Calculations on a sheet of Hf2ZrSe6 with GLLB-SC yield a calculated smallest direct gap of 2.069 eV.